| Crystal | System | Theory | Remark | Result |
|---|---|---|---|---|
| clean monoclinic HfO$_2$($\bar{1}$11) slab | surface O atom (bonded to 3 Hf, and to Mo of the adsorbate; 1.0 Å below the adsorbate-free surface's top heavy atom) beside intact adsorbed MoO2Cl2, at a coverage of 0.76/nm² | PBEsol ΔSCF on r²SCAN+rVV10 geometries | its lab check passed, but had no case like this | binding energy E$_b$ of the oxygen 1s level with respect to the vacuum level of the surface without adsorbates (calibrated to one measured line) 535.21 eV; O 1s binding energy shift relative to the substrate peak -0.45 eV |
| dried amorphous SiO$_2$ substrate with exposed, strained silicon sites and 1.4 × 10¹⁴ free OH groups per cm² | surface O atom (bonded to 3 Si; 3.7 Å below the adsorbate-free surface's top heavy atom) beside reacted SiPh(OMe)3 (split into C8H11O2Si (on O) and CH3O (on Si)), at a coverage of 0.69/nm² | r²SCAN ΔSCF on r²SCAN+rVV10 geometries | its lab check passed, but had no case like this; one small patch, and a learned potential made the glass; the surface is metastable, as it has a lower form; other products may be lower | binding energy E$_b$ of the oxygen 1s level with respect to the vacuum level of the surface without adsorbates (calibrated to one measured line) 539.06 eV; O 1s binding energy shift relative to the substrate peak 0.89 eV; initial-state O 1s chemical shift referenced to the substrate signal 1.39 eV; final-state (screening) contribution to the O 1s binding energy shift from the substrate line -0.50 eV |
| OH-terminated amorphous Al$_2$O$_3$ (7.2 OH nm⁻²) | O atom (in C2F3O2; bonded to C; accepting 2 H bonds from O) of reacted CF3COOH (split into C2F3O2 (on Al) and H (on O)), at a coverage of 0.90/nm² | r²SCAN ΔSCF on r²SCAN+rVV10 geometries | its lab check passed, but had no case like this; one small patch, and a learned potential made the glass; the surface is metastable, as it has a lower form; other products may be lower | binding energy E$_b$ of the oxygen 1s level with respect to the vacuum level of the surface without adsorbates (calibrated to one measured line) 537.79 eV; O 1s binding energy shift relative to the substrate peak 1.76 eV; initial-state O 1s chemical shift referenced to the substrate signal 1.22 eV; final-state (screening) contribution to the O 1s binding energy shift from the substrate line 0.54 eV |
| OH-terminated amorphous InGaZnO$_4$ (6.9 OH nm⁻²) | surface O atom (bonded to H and In; accepting an H bond from O; 0.1 Å above the adsorbate-free surface's top heavy atom) beside intact adsorbed pyridine, at a coverage of 0.86/nm² | r²SCAN ΔSCF on r²SCAN+rVV10 geometries | its lab check passed, but had no case like this; one small patch, and a learned potential made the glass; the surface is metastable, as it has a lower form; a bond of the surface opens | binding energy E$_b$ of the oxygen 1s level with respect to the vacuum level of the surface without adsorbates (calibrated to one measured line) 535.90 eV; O 1s binding energy shift relative to the substrate peak 1.36 eV; initial-state O 1s chemical shift referenced to the substrate signal 0.04 eV; final-state (screening) contribution to the O 1s binding energy shift from the substrate line 1.32 eV |